Calculated properties

* dissociation step *Ru(C2H5)Cl3 → *RuCl3 + *C2H5 on the (0001) facet of Ru: harmonic transition-state theory on rev-vdW-DF2 (remark: this method missed its lab check on barriers; further bonds break past the saddle) log10 k_fwd (s⁻¹) at 200 °C 7.7, log10 k_fwd (s⁻¹) at 300 °C 8.7, log10 k_fwd (s⁻¹) at 400 °C 9.3, base-10 logarithm of the per-site reverse rate constant in s⁻¹ at 300 °C and unit coverages 9.4
* otherwise H-terminated Si(001)-2×1, band of the symmetric Ge-H stretch of GeH3 bonded to Ge (one mode per cell) at the reacting site after the step GeH4(g) → GeH3* + H* (at the two atoms of one dimer (bare Si and bare Ge)), cell area 2.4 nm²: DFT-PBEsol (remark: not checked against measurements; the product may have lower forms; rough, from few k-points) sum of the two in-plane components of the infrared intensity per cell 59 km/mol
* reactant complex of the gas-phase reaction Mo(MeCp)(CO)(NO) + SiH3OH → MoH(OSiH3)(MeCp)(CO)(NO), singlet; second reactant: a molecular model of a lone silanol, in its smallest model; surface modeled: silica: r²SCAN-D4//ωB97X-D3(BJ) (remark: not checked against measurements) relative enthalpy ΔH at 298 K (isolated reactants taken as zero) -161.5 kJ/mol
* α-phase Al2O3(0001) surface after hydroxylation, with an areal density of bridging OH of 15.3 nm⁻², reaction O-H* + Ta(NMe2)5 → O-Ta(NMe2)4* + HNMe2 (first ligand exchange), 1.37 nm² surface cell: HSE06-D3(BJ)//r²SCAN+rVV10 (remark: not checked against measurements; includes a rearrangement after desorption; other bonds change too) desorption energy of the gaseous product -0.65 eV
* gallium nitride in P63mc, No. 186, interstitial Cu at the threading mixed (a+c) dislocation, b = (1/3)⟨11-23⟩, u = [0001], gliding on (1-100), lowest-energy core of those found, linear defect density 1/(10.4 Å): DFT (r2SCAN) d_min(Cu–X) in bulk, X = any neighboring atom, charge state +1 1.99 Å, net charge on the copper atom from Löwdin population analysis, for the bulk defect with total charge +1 0.98 e
* gas-phase reaction e + IrClBr → IrCl + Br⁺ + 2e: ωB97M-V//ωB97X-D3(BJ) (remark: not checked against measurements; includes a large, rough spin-orbit shift) minimum energy thermochemically required for the reaction at 0 K 15.02 eV
* clean monoclinic HfO2(-111) surface, surface O atom (bonded to 2 Hf, and to Si of the adsorbate; 0.1 Å above the adsorbate-free surface's top heavy atom) beside reacted SiMe2(NMe2)2 (split into C4H12NSi (on Hf and O) and C2H6N (on Hf)), 0.76 nm⁻² coverage: r²SCAN ΔSCF on r²SCAN+rVV10 geometries (remark: its lab check passed, but had no case like this; other products may be lower) O 1s binding energy (referenced to the vacuum level of the adsorbate-free surface, calibrated to one measured line) 536.40 eV, O 1s CLS relative to the substrate component 0.91 eV, initial-state component of the O 1s binding energy shift with respect to the substrate line 0.22 eV, final-state term of ΔE_B(O 1s) relative to the substrate peak 0.69 eV
* InGaZnO4 (amorphous, low density, 4.75 g/cm³), O atom (neighbours Zn at 1.89 Å (which has 3 O), Zn at 1.96 Å (4 O), In at 2.08 Å (3 O); 4.04 Å from the defect) at an O vacancy (charge +1; the missing O was bonded to 2 In and 1 Zn; nearest metals In at 2.1 Å, Zn at 2.5 Å, In at 2.5 Å, Ga at 3.1 Å and Ga at 3.6 Å): DFT (r2SCAN) (remark: a learned potential made the glass; this form is never the stable one in HSE06) s contribution to the local spin moment in the PAW sphere 0.006 electrons, p-orbital spin population in the atom's PAW sphere 0.058 electrons
* gas-phase reaction Zr(NMe2)3(StBu) → Zr(NMe2)3(SH) + Me2C=CH2: r²SCAN-D4//PBE0-D3(BJ) (remark: not checked against measurements) reaction enthalpy ΔH_r at T = 298 K 62.6 kJ/mol
* α-quartz silica, Pt at the Si position (Pt_Si), overall spin moment 1 μB when the defect charge is +1, 2 μB when it is 0: HSE06 + one-dimensional multiphonon theory (remark: the spin is unsure; a lower electronic state was found; from an extrapolated curve; depends on where the coupling is taken; such values missed their lab check badly, and real capture can be far faster) hole trapping cross-section at 300 K, direct multiphonon mechanism, trap charge 0 before capture 1.4e-15 cm², hole trapping cross-section at 150 K, direct multiphonon mechanism, trap charge 0 before capture 1.8e-15 cm², hole trapping cross-section at 450 K, direct multiphonon mechanism, trap charge 0 before capture 1.3e-15 cm², direct multiphonon hole capture coefficient at 300 K for the defect in charge state 0 8.1e-09 cm³/s, E_a(σ_p) near 300 K, q = 0 before capture -0.01 eV
* antipolar orthorhombic (Pbca) Hf0.75Zr0.25O2 with uncompensated vacancies on 4.69% of the O sites, stress-free, one quasi-random Hf24Zr8O61 cell: DFT-PBEsol (remark: not checked against measurements) pseudocubic short-axis length 4.998 Å, intermediate axis length of the pseudocubic unit cell 5.030 Å, longest cell edge in the pseudocubic setting 5.221 Å
* non-crystalline SiCN hydrogenated to 39 at.% H (cell formula Si36N22C28H54), reaction Si-CH3 + HF → Si-F + CH4 of one molecule with one Si-CH3 bond, scission of one 1.86 Å bond chosen for its low-lying transition state, with 2 N and 2 C around the attacked silicon and 3 H and 1 Si around the leaving carbon, whose other bonds lie 110°, 111° and 112° from it: r²SCAN+rVV10 (remark: this method missed its lab check on reaction energies; the glass is a bond-switching model) reaction energy (relative to the gas-phase molecule and pristine glass, by-product in the gas phase, negative if exothermic) -1.56 eV
* amorphous indium gallium zinc oxide with an atomic ratio of In:Ga:Zn = 3:1:2, Zn atom (bonded to 4 O; 2.43 Å from the defect) at interstitial H (charge -1; as a hydroxyl; nearest metals Zn at 2.4 Å, Zn at 2.4 Å, In at 2.6 Å, In at 2.7 Å and In at 2.9 Å): HSE06 on r²SCAN geometries (remark: such values missed their lab check; a learned potential made the glass; the structure isn't a minimum in HSE06; it may ionize in a larger cell; metals trap two of the electrons, and in HSE06 such forms are almost never as stable as charge +1; includes a lasting rearrangement of the glass) electric quadrupole interaction constant C_Q(⁶⁷Zn) 27.5 MHz
* gas-phase reaction Al(vinyl)Cl2 → AlCl2 + vinyl: ωB97M(2)//PBE0-D3(BJ) (remark: not checked against measurements) DH_298 (bond dissociation enthalpy) 387.8 kJ/mol
* non-crystalline In-Zn oxide of metal composition In:Zn = 1:3, O atom (of a hydroxyl; neighbours Zn at 1.96 Å (which has 4 O), Zn at 2.06 Å (4 O), In at 2.27 Å (6 O); H at 1.007 Å; 1.01 Å from the defect) at interstitial H (charge -1; as a hydroxyl; nearest metals In at 2.3 Å, Zn at 2.4 Å, Zn at 2.6 Å, In at 2.7 Å and Zn at 2.7 Å): r²SCAN ΔSCF (remark: a learned potential made the glass; it may ionize in a larger cell; metals trap two of the electrons, and in HSE06 such forms are almost never as stable as charge +1; without the cell's charged background, about 0.2 eV higher per unit of positive charge) O 1s core-level shift (CLS) from the mean O binding energy in the pristine film 1.75 eV
* Si dangling bond (backed by two N and one O) with added F near the interface of Si4O5N2 on Si(001), at a depth of 1.9 Å in amorphous Si4O5N2 from interface 1: hybrid DFT (HSE06) (remark: one site in one model; the site was built around H, so may be tight; a lower structure may be missing; not checked against measurements) passivation energy E_pass vs. molecular F2 (E_F = E_v + E_g/2 of Si, exothermic if negative) -5.34 eV, reaction energy for passivation by HF with release of 1/2 H2 (E_F at Si mid-gap, negative = exothermic) -2.43 eV
* CoSi2(111) (bare, Si-Co-Si termination), O atom (bonded to S) of intact adsorbed SOCl2, 0.91 nm⁻² coverage: r²SCAN on r²SCAN+rVV10 geometries (remark: at best metastable, as a reacted form is lower) ground-state QTAIM charge of O -1.20 e, Bader charge of O with the core hole (hole charge included) -0.76 e, Bader electron gain ΔN of the adsorbate in response to core ionization (overestimates the transferred charge) 0.78
* (Gd, Ta)-codoped t-HfO2 (P42/nmc) with dopants on 12.5% and 12.5% of cation sites, respectively, fully relaxed, single Hf24Gd4Ta4O64 SQS: r²SCAN+rVV10 (remark: this method missed its lab check) energy relative to the polar orthorhombic Pca2_1 phase 9.6 meV per formula unit
* SiO2/4H-SiC (polar faces, model 3), C atom (bonded to 3 Si at 1.80 Å; 0.0 Å from the defect's centre; 0.7 Å into the 4H-SiC from the interface at the C face (000-1) of 4H-SiC) at a C dangling bond (backed by three Si) (charge -1; 0.7 Å into the 4H-SiC from the interface at the C face (000-1) of 4H-SiC) in a stack: PBEsol ΔSCF on HSE06 geometries (remark: atoms' shifts narrowly missed their lab check; one small model of the interface) E_B(C 1s, with defect) − E_B(C 1s, same atom without defect) -2.23 eV, initial-state component of the C 1s CLS vs. the same atom in the defect-free cell -1.80 eV, C 1s chemical shift due to final-state effects, relative to the same atom in the defect-free system -0.43 eV
* B2 adsorbed on the Al-terminated Al3Ta(110) surface: RPBE//rev-vdW-DF2 (remark: the same calculation in rev-vdW-DF2 missed its lab check) formation energy relative to BH3(g) and H2(g) -0.18 eV
* Al2Sc in Fd-3m, No. 227, Sc on Al's site paired with interstitial Al, most stable of the geometries considered: RPBE + dilute-defect thermodynamics with r²SCAN vibrations (remark: not checked against measurements) log10 of the equilibrium defect concentration per lattice site at 400 °C in the stoichiometric crystal -28.0, log₁₀ of the thermal-equilibrium defect concentration per lattice site at 400 °C for an 0.2 at.% Al excess -32.3, log₁₀ of the thermal-equilibrium defect concentration per lattice site at 400 °C for an 0.2 at.% Sc excess -23.6
* Σ59 (3 3 10)[1-10] symmetric tilt grain boundary in bcc Ta: RPBE (remark: not checked against measurements; may depend on the cell's size) W_sep 3.85 J/m²
* substitutional sodium on an tantalum site in a-Ta4N5, site average: PBEsol on r²SCAN geometries (remark: not checked against measurements; a learned potential made the glass) substitution energy relative to bulk Na and bulk Ta 1.51 eV
* SiFI3(a) → SiFI2(a) + I(a) on NiSi(111)-Ni/Si: harmonic transition-state theory on RPBE//rev-vdW-DF2 (remark: the reactant is unbound in this method, so this means little) log10 k_fwd (s⁻¹) at 200 °C 10.2, log10 k_fwd (s⁻¹) at 300 °C 10.7, log10 k_fwd (s⁻¹) at 400 °C 11.0
* nickel disilicide in Fm-3m, No. 225, randomly placed interstitial C atoms, 2.9 defects per 100 lattice sites: r²SCAN on PBEsol geometries (remark: many defects may have changed form on relaxing) approximate relative contribution of nickel to the PDOS at E_F 66 %, approximate relative contribution of silicon to the PDOS at E_F 33 %, approximate relative contribution of carbon to the PDOS at E_F 1 %
* 3C polytype of SiC (F-43m) with indium substituting for 3.12% of the carbon at a dopant density of 1.5×10²¹ cm⁻³, periodically repeated neutral dopants, lattice constants fixed at the undoped r2SCAN values, no SOC: TASK on r²SCAN geometries (remark: not checked against measurements; one dopant per cell can't show mixed charge states) host-band free-carrier count per dopant 0.00
* Heusler Ni2HfAl in Fm-3m: r²SCAN + Boltzmann transport (remark: this method missed its lab check; the mean free path is too short for Boltzmann transport to be reliable) electron mean free path at 295 K, ρλ/ρ_ph 2.46 nm, current-weighted electron MFP at 295 K 2.92 nm
* (Al, Sb) co-doped anatase TiO2 (1 Al_Ti + 1 Sb_Ti in 16 f.u.), lowest arrangement found, stress-free, space group Pmm2, the ideal anatase cell's axes a ≤ b, single domain at 0 K and fixed strain: DFT-PBEsol (remark: the same calculation in r2SCAN+rVV10 missed its lab check) large-signal ε_r (E ∥ b, ±1 MV/cm) 51.3, b-axis polarization induced by an electric field of 1 MV/cm 4.45 μC/cm², charged energy density for a b-axis field of 1 MV/cm 2.22 J/cm³
* pristine Cu(100), C atom (in C2H6N; bonded to 3 H and N; one of 2 alike) of the adsorbed product of the step SiMe3(NMe2) → SiMe3* + NMe2*, 0.99 nm⁻² coverage: r²SCAN+rVV10 (remark: the product may have lower forms) C–H bond length 1.10 Å, C–N bond length 1.46 Å, height z (z = 0 at the top heavy atom of the adsorbate-free surface) 2.6 Å
* reaction Ti(CH3NCH2)(N(CH3)2)3* → Ti(N(CH3)2)3* + CH3NCH2* on Al-terminated γ-TiAl(110): rev-vdW-DF2 (remark: a lower path, on which other bonds change too, may exist) Ti-N bond length in the transition state (breaking bond) 3.63 Å, magnitude of the imaginary frequency at the transition state in the rigid-slab approximation 57 cm-1, net charge on the adsorbate at the saddle point (Bader partitioning) -2.04 e, ZPE correction to E_a,fwd -0.04 eV
* non-crystalline In-Zn oxide of metal composition In:Zn = 5:1, In atom (bonded to 6 O; 3.76 Å from the defect) at an O vacancy holding two H (charge +2; as one H on metal and a hydroxyl; the missing O was bonded to 4 In and 1 Zn; nearest metals Zn at 2.0 Å, In at 2.3 Å, In at 2.6 Å, In at 2.7 Å and In at 2.8 Å): LAK on r²SCAN geometries (remark: such values missed their lab check, which had only other elements; a learned potential made the glass) ¹¹⁵In NMR quadrupolar coupling parameter C_Q 206 MHz
* NbCl5⁻ + CO channel of dissociative attachment to NbCl5(CO) in the gas phase: r²SCAN-D4//ωB97X-D3(BJ) (remark: not checked against measurements) minimum energy thermochemically required for the reaction at 0 K -2.58 eV